Simulation summary

Crystal  Space group  System  Method  Remark  Result
low quartz (silicon dioxide)  -  complex of Si-site As and H at an interstitial site (As_{Si}–Hᵢ), charge state +1, total spin 1/2, approximate point group C1  HSE  this charge is never the stable one  total spin population on the As atoms 0.40 electrons; total spin population on the H atoms 0.01 electrons; total spin population on the O atoms 0.58 electrons; total spin population on the Si atoms 0.01 electrons
zinc blende gallium(III) arsenide  No. 216  As monovacancy (VAs), S = 1/2 center, net charge +2, symmetry ~C3v  PBEsol on HSE06 geometries  this charge is never the stable one  total spin population on the As atoms 0.24 electrons; total spin population on the Ga atoms 0.76 electrons
baddeleyite (zirconium dioxide)  -  Zr-site As (AsZr), charge state 0, total spin 1/2, approximate point group C1  r2SCAN on HSE06 geometries  this charge is never the stable one  total spin population on the As atoms 0.34 electrons; total spin population on the O atoms 0.64 electrons; total spin population on the Zr atoms 0.02 electrons
monoclinic hafnia  -  Hf-site As (AsHf), charge state -2, total spin 1/2, approximate point group C1  PBEsol on HSE06 geometries  this charge is never the stable one  total spin population on the As atoms 0.54 electrons; total spin population on the Hf atoms 0.11 electrons; total spin population on the O atoms 0.35 electrons
beta-Si3N4  P63/m  As on N's site, charge -1, spin 1/2, on the N site with 3 Si at a mean 1.74 Å, about C1 symmetry  r2SCAN on HSE06 geometries  this charge is never the stable one  total spin population on the As atoms 0.00 electrons; total spin population on the N atoms 0.36 electrons; total spin population on the Si atoms 0.64 electrons
beta-Ga2O3  C2/m  As on O's site, charge +2, spin 1/2, on the O site with 3 Ga at a mean 1.91 Å, about C1 symmetry  DD-PBE0 on HSE06 geometries  this charge is never the stable one  total spin population on the As atoms 0.56 electrons; total spin population on the Ga atoms 0.11 electrons; total spin population on the O atoms 0.33 electrons
wurtzite ZnO  P63mc  As on O's site, charge 0, spin 1/2, about Cs symmetry  HSE  -  total spin population on the As atoms 0.53 electrons; total spin population on the O atoms 0.26 electrons; total spin population on the Zn atoms 0.21 electrons
4H-silicon carbide  No. 186  complex of Si-site As and a Si monovacancy (AsSi–VSi), 4H phase, net charge -1, total spin 1, both on silicon k sites, approximate point group C1  HSE  -  total spin population on the As atoms 0.00 electrons; total spin population on the C atoms 1.90 electrons; total spin population on the Si atoms 0.10 electrons